DFT results

Within AK13, Li4CuNI2 (Immm) is found to have an average electron effective mass of 0.42 m0.